First-principles data

When Na$_2$LaTcN$_4$ (Pmn2$_1$) is calculated with r2SCAN, the mean Bader charge (Na) is 0.85 e, the mean Bader charge (La) is 1.94 e, the mean Bader charge (Tc) is 1.96 e and the mean Bader charge (N) is -1.40 e.
We ran r2SCAN on CrRu$_6$Al$_5$ (Cmmm) and found that its mean Bader charge (Cr) is 0.90 e, its mean Bader charge (Ru) is -1.88 e and its mean Bader charge (Al) is 2.07 e.